Computed values

## O interstitial in amorphous InGaZnO4 (cooling rate 270 K/ps), site in which it sits as a peroxide ion with charge 0, one O having neighbours In, In, Zn at 2.15, 2.21, 2.36 Å and the other Zn, Zn at 1.99, 2.12 Å
r²SCAN results
remark: a learned potential made the glass; not checked against measurements, and a related check on crystals missed; the RPA puts such levels lower in energy; one site in one model
(0/2-) CTL below the CBM: 0.74 eV

## Si(001)-(2×1) surface terminated with hydrogen except at the reaction site, band of the antisymmetric deformation of GeH3 bonded to Ge (2 modes per cell) at the reacting site after the step GeH4(g) → GeH3* + H* (at the two atoms of one dimer (bare Ge and bare Ge)), 2.4 nm² surface cell
PBEsol results
remark: not checked against measurements; the product may have lower forms
IR intensity per cell with the field normal to the surface: 2.5 km/mol

## Ta2C (space group No. 164), Fe_Ta center
optB86b-vdW on r2SCAN geometries results
μ(Fe): 1.87 μ_B

## amorphous Ga-Zn mixed oxide with a molar Ga-to-Zn ratio of 1:1, 90 O atoms, no defects, quench #8
r²SCAN results
remark: such values missed their lab check; a learned potential made the glass
mean absolute ¹⁷O quadrupolar coupling constant C_Q over all sites: 4.20 MHz
⟨abs(C_Q)⟩ of ¹⁷O over the 53 sites with 3 metal–O bonds each: 4.98 MHz
⟨abs(C_Q)⟩ of ¹⁷O over the 35 sites with 4 metal–O bonds each: 2.93 MHz

## β-Ga2O3, Li_Ga-N_O complex, charge state +2, S = 1/2, at the Ga site coordinated by 4 O (mean bond length 1.84 Å) and the O site coordinated by 3 Ga (mean bond length 1.87 Å), approximately C1 symmetry
DD-PBE0 on HSE06 geometries results
spin population summed over all Ga atoms: 0.02 electrons
spin population summed over all Li atoms: 0.02 electrons
spin population summed over all N atoms: 0.57 electrons
spin population summed over all O atoms: 0.39 electrons

## monoclinic ZrO2 (space group No. 14), Os_Zr center, charge -3, spin 1/2, about C1 symmetry, nucleus: O with 2 Zr at 2.03 to 2.18 Å and 1 Os at 2.09 Å, 2.09 Å from the atom with the most spin
r2SCAN on HSE06 geometries results
remark: this charge is never the stable one; in a test radical the isotropic part was over 25% off the all-electron value
¹⁷O isotropic hyperfine coupling constant: 0.09 MHz
axial component of the ¹⁷O hyperfine tensor, (A∥ − A_iso)/2: -1.18 MHz

## Ta occupying Ti sites at the (131) twin plane in C54 TiSi2, 2.74 nm⁻² solute, setting a < b < c
PBEsol + Landauer transport results
remark: the same calculation in r2SCAN missed its lab check on pure metals' clean boundaries; the solute hardly binds there; the solute's site lies off the boundary plane; may not be converged
ΔγGB (specific resistance change from the clean GB): 0.1 fΩ m²
specific resistance: 2.02 fΩ m²
mean reflection coefficient for electrons: 55.7 %
specific Landauer conductance (per unit area): 0.2757 ×10¹⁵ S/m²

## fluorinated α-Al2O3(0001), with 10.2 F per nm², ligand transfer F* + SiBr4 → Br* + SiFBr3, which hands Br to a top Al atom (originally bonded to 2 O and 2 F), 1.37 nm² cell
transition-state theory on HSE06-D3(BJ)//r2SCAN+rVV10 results
remark: r2SCAN+rVV10 missed its lab check on barriers; the starting site has a lower form
base-10 logarithm of the forward rate per unoccupied site in s⁻¹, from the gas at 1 Torr, 150 °C: -1.2
base-10 logarithm of the forward rate per unoccupied site in s⁻¹, from the gas at 1 Torr, 250 °C: -1.0
base-10 logarithm of the forward rate per unoccupied site in s⁻¹, from the gas at 1 Torr, 350 °C: -0.8
common logarithm of the elementary-step rate constant in s⁻¹ at 150 °C, referenced to the adsorbed state: 5.7
common logarithm of the elementary-step rate constant in s⁻¹ at 250 °C, referenced to the adsorbed state: 6.9
common logarithm of the elementary-step rate constant in s⁻¹ at 350 °C, referenced to the adsorbed state: 7.7

## Cl on O's site in a stack of amorphous Ta2O5 between TiN(001) electrodes with 5.2 more O per nm², 2.2 Å from the terminating plane of the electrode at interface 1, local bonding 1 Ta + 1 Ti, density per area 8.6×10¹³ cm⁻²
LAK results
remark: one site in one model
defect-induced gain in Bader electrons of the electrode: 0.39
Bader effective charge of the Cl atom (negative = electrons gained): -0.65 e

## [NiBr2(H2O)4](aq), triplet state, octahedral geometry
B3LYP-D4/C-PCM with no outer waters results
bond distance d(O–H) for the H with the most positive atomic charge: 0.972 Å
zero-point energy (ZPE): 262.0 kJ/mol
nickel coordination number (CN): 6

## Si vacancy defect near the (001) Si/Si4O5N2 interface, depth 7.7 Å in Si (interface 1), site coordinated by 4 Si
TASK results
remark: one site in one model; a nearby site is lower; a lower state of another sort isn't counted; a broken-symmetry spin state; the same calculation in HSE06 missed its lab check
defect effective U parameter centered on charge state +1: 0.28 eV
defect effective U parameter centered on charge state 0: 0.70 eV

## amorphous phase of In-Ga-Zn-O with 2:1:3 cation stoichiometry, O atom (bonded to 1 In and 2 Ga; 3.00 Å from the defect) at an O vacancy holding two H (charge 0; as two H on metals; the missing O was bonded to 1 Ga and 3 Zn; nearest metals Zn at 1.9 Å, Zn at 2.0 Å, Zn at 2.5 Å, Ga at 3.2 Å and Zn at 3.3 Å)
LAK on r2SCAN geometries results
remark: such values missed their lab check; a learned potential made the glass
¹⁷O NMR quadrupolar coupling parameter C_Q: 4.86 MHz